Computed values

slab model of the monoclinic ZrO2 (100) surface (P21/c, free-standing, 6 cation layers), 1 O replaced by NH on each surface per 28 Å² cell / HSE06 on r²SCAN+rVV10 geometries (remark: not checked against measurements; sensitive to the arrangement of H; the k-mesh can miss a band edge) / electron affinity (EA) based on the bulk conduction band edge, averaged over the top and bottom surfaces 1.79 eV
slab model of the monoclinic Hf0.5Zr0.5O2 (100) surface (P21/c, free-standing, 4 cation layers), layered order with Hf and Zr each on every other plane, no surface passivation / r²SCAN+rVV10 (remark: not checked against measurements; the k-mesh can miss a band edge) / electron affinity (EA) based on the bulk conduction band edge, averaged over the top and bottom surfaces 3.57 eV
isolated slab with 5 metal-atom layers built from bulk P42/nmc HfO2 in the (001) orientation, indices in the a, b, c = 3.6, 3.6, 5.2 Å setting, adsorbate-free / one-shot HSE06 on r²SCAN+rVV10 orbitals and geometries (remark: not checked against measurements; it may have no barrier to the lower form; only metastable; the k-mesh can miss a band edge) / electron affinity (EA) based on the bulk conduction band edge, averaged over the top and bottom surfaces 2.65 eV